First-principles data

## gas-phase ligand exchange Ru(EtCp)(dmpd) + AlCl3 → Ru(EtCp)Cl + Al(dmpd)Cl2, dmpd: 2,4-dimethylpentadienyl
ωB97X-D3(BJ) results
length of the reacting Ru–C bond in the first reactant: 2.13 angstrom
Ru-C Mayer BO (reacting bond, reactant 1): 2.96
Hirshfeld charge of Ru in the first reactant: 0.34 e
Al–Cl interatomic distance for the bond undergoing reaction in the second reactant: 2.07 angstrom
Mayer bond order (MBO) of the reactive Al–Cl bond in the second reactant: 1.27
aluminum partial charge in reactant 2 (Hirshfeld scheme): 0.54 e

## the transition state of the gas-phase reaction Ru(EtCp)(dmpd) + SiH(NH2)3 → RuH(EtCp) + Si(NH2)3(CH(C(CH2)(CH3))2), singlet path; second reactant: a molecular model of a hydride on nitride; surface modeled: silicon nitride; dmpd: 2,4-dimethylpentadienyl
ωB97X-D3(BJ) results
distance between the Ru and C atoms of the bond being broken: 2.06 angstrom
Mayer bond order of the breaking Ru–C bond: 1.53
distance between the Si and H atoms of the bond being broken: 2.97 angstrom
Mayer bond order of the breaking Si–H bond: 0.02
interatomic distance R(Ru-H) of the incipient bond: 1.60 angstrom
Mayer bond index for the forming Ru-H bond: 0.83

## transition state of the gas-phase ligand exchange Ru(CH3)Cp(CO)2 + AlCl3 → RuCpCl(CO)2 + Al(CH3)Cl2, on the singlet surface
ωB97X-D3(BJ) results
distance between the Ru and C atoms of the bond being broken: 2.95 angstrom
Mayer bond order of the breaking Ru–C bond: 0.14
distance between the Al and Cl atoms of the bond being broken: 2.19 angstrom
Mayer bond order of the breaking Al–Cl bond: 0.85
interatomic distance R(Ru-Cl) of the incipient bond: 3.12 angstrom
Mayer bond index for the forming Ru-Cl bond: 0.19

## product complex of the gas-phase reaction Ru(C2H5)Cp(CO)2 + Si(OH)3(Si(OH)3) → Ru(Si(OH)3)(C2H5)(CO)2 + Si(OH)3(cyclo[CHCHCHCHCH]), singlet; second reactant: a molecular model of an oxygen vacancy, which is an Si-Si bond; surface modeled: silica
ωB97X-D3(BJ) results
scissile Ru–C bond distance: 2.52 angstrom
Mayer bond order for the ruthenium–carbon bond that undergoes cleavage in the reaction: 0.55
scissile Si–Si bond distance: 4.56 angstrom
MBO(Si–Si), bond broken by the reaction: 0.00
Ru–Si distance (bond formed in the reaction): 2.30 angstrom
Mayer bond order of the Ru–Si bond formed in the reaction: 0.92